Formula; System; Method; Remark; Lower limit of log10 of the uptake rate on Mo(110) over that on fluorinated Si3N4 (250 °C); Lower limit of log10 of the uptake rate on Mo(110) over that on fluorinated Si3N4 (400 °C); Lower limit of log10 of the uptake rate on Mo(110) over that on fluorinated Si3N4 (550 °C); Upper limit of log10 of the uptake rate on Mo(110) over that on fluorinated Si3N4 (250 °C); Upper limit of log10 of the uptake rate on Mo(110) over that on fluorinated Si3N4 (400 °C); Upper limit of log10 of the uptake rate on Mo(110) over that on fluorinated Si3N4 (550 °C)
bare Mo(110) versus amorphous Si3N4 with 4.3 F and 4.3 NH per nm²; initial uptake of MoCl5 with no inhibitor, precursor at 10 Pa; transition-state theory on r²SCAN+rVV10 (no better than guessing on published processes); "this method missed its lab check on sticking probabilities; first steps on ideal surfaces, not a film's selectivity; one patch of a glass that a learned potential made; the limits are for a further step that takes 1 s or no time; the slab has a lower form; this approach missed its lab check on selectivity; uptake on Mo(110) may be too high"; 0.5; 1.3; 1.8; 3.7; 3.8; 3.9